Formula; Space group; System; Theory; Remark; Result
Ca2Rh2Zn; #71; -; r2SCAN+SOC; -; DOS within ~0.2 eV of E_F 0.525 states/eV per atom
Sn3Te; #123; -; DFT-PBEsol; doubtful; "DOS within ~0.2 eV of E_F 0.497 states/eV per atom; mean magnitude of the group velocity on the Fermi surface 7.741 10⁵ m/s"
Ag5Al; P4/mmm; -; r2SCAN+SOC; -; DOS within ~0.2 eV of E_F 0.274 states/eV per atom
CrB-type nickel monoboride; -; under +4.5% shear between [010] and [100]; DFT (LDA); -; "DOS within ~0.2 eV of E_F 0.280 states/eV per atom; mean magnitude of the group velocity on the Fermi surface 4.649 10⁵ m/s; elastic strain energy 7.069 meV per atom; shear stress σ_s 6.574 GPa"
Ca6PtAg; #38; +2.25% strain applied along the [010] axis; DFT-PBEsol; -; "DOS within ~0.2 eV of E_F 0.760 states/eV per atom; elastic strain energy 1.188 meV per atom; stress along the uniaxial loading direction (positive for tension) 0.561 GPa"
NbNi2Si2; #139; -; DFT (LDA); -; DOS within ~0.2 eV of E_F 0.560 states/eV per atom
GaGe2Bi; #122; -; DFT-r2SCAN; -; DOS within ~0.2 eV of E_F 0.067 states/eV per atom
ScInZr2B4; #65; -; DFT (LDA); -; DOS within ~0.2 eV of E_F 0.682 states/eV per atom
Cu2Te2S; C2/m; +3% biaxial strain in the (001) plane, other dimensions held; DFT-r2SCAN; -; "DOS within ~0.2 eV of E_F 0.442 states/eV per atom; elastic strain energy 15.65 meV per atom; mean in-plane stress σ_∥ (positive = tensile) 3.396 GPa"
Hf3TaCN3; #221; -; DFT-PBEsol; -; DOS within ~0.2 eV of E_F 0.295 states/eV per atom
B1 zirconium carbide; -; -2% strain applied along the [111] axis; HSEsol; -; "DOS within ~0.2 eV of E_F 0.107 states/eV per atom; elastic strain energy 6.921 meV per atom; stress along the uniaxial loading direction (positive for tension) -8.594 GPa"
Sr2GaGe; #38; in the Ca2GaGe lattice; DFT-HSE06; -; "DOS within ~0.2 eV of E_F 0.274 states/eV per atom; mean magnitude of the group velocity on the Fermi surface 4.369 10⁵ m/s"
Ti4Fe; #87; -; DFT-HSE06; -; DOS within ~0.2 eV of E_F 0.859 states/eV per atom
HfSeTe; #156; +1.2% strain applied along the [11-20] axis; rVV10; -; "DOS within ~0.2 eV of E_F 0.233 states/eV per atom; elastic strain energy 0.856 meV per atom; stress along the uniaxial loading direction (positive for tension) 0.836 GPa"
MgAgZn; #187; -; LAK; -; "DOS within ~0.2 eV of E_F 0.278 states/eV per atom; mean magnitude of the group velocity on the Fermi surface 10.81 10⁵ m/s"
Hg4LaCd; #123; in the Mg4LaCd lattice; DFT-PBEsol; -; DOS within ~0.2 eV of E_F 0.481 states/eV per atom
HfTe2; P63mc; -1% biaxial strain in the (0001) plane; r2SCAN+rVV10; -; "DOS within ~0.2 eV of E_F 0.231 states/eV per atom; elastic strain energy 1.790 meV per atom; mean in-plane stress σ_∥ (positive = tensile) -0.969 GPa"
Hf2MoPt; #225; -; DFT-r2SCAN; -; "DOS within ~0.2 eV of E_F 0.319 states/eV per atom; mean magnitude of the group velocity on the Fermi surface 4.400 10⁵ m/s"
Si5CGe4; R3m; -; DFT-r2SCAN; -; DOS within ~0.2 eV of E_F 0.050 states/eV per atom
Nb2Os; #164; -; r2SCAN-L; -; DOS within ~0.2 eV of E_F 0.425 states/eV per atom
MnFeSe2; #115; -; vdW-DF-cx; -; "DOS within ~0.2 eV of E_F 0.852 states/eV per atom; mean magnitude of the group velocity on the Fermi surface 2.429 10⁵ m/s; spin polarisation near the Fermi level 6.58 %; max. atomic spin moment m_s 1.659 Bohr magnetons"
TaSnS2Se2; #156; -; rVV10; -; DOS within ~0.2 eV of E_F 0.568 states/eV per atom
RuMo3CN; #44; -; DFT-HSE06; -; DOS within ~0.2 eV of E_F 0.329 states/eV per atom
ZrMo3B4; Pmm2; -; WC; -; DOS within ~0.2 eV of E_F 0.381 states/eV per atom